First-principles data

compound & space group & theory & enthalpy of formation [eV/atom] & experiment \\
\hline
Na3As & Pm-3m & GGA-PBEsol & -0.24 & Na3As (P63/mmc): formation enthalpy = -205.02 kJ/mol (single crystal, 298.15 K) \\